Formula  Case  Method  Remark  C_Q(⁶⁷Zn) [MHz]  Quadrupolar asymmetry parameter η_Q
underdense amorphous InGaZnO4 of density 4.75 g/cm³  Zn atom (with a share of the trapped electrons; neighbours O at 1.87 and 1.93 Å; nearest metal In at 2.57 Å; 2.35 Å from the defect) at an O vacancy (charge 0; the missing O was bonded to 1 In, 1 Ga and 2 Zn; nearest metals Zn at 2.1 Å, Ga at 2.2 Å, In at 2.3 Å, Zn at 2.4 Å and Zn at 3.0 Å)  r2SCAN  such values missed their lab check; a learned potential made the glass  46.5  0.49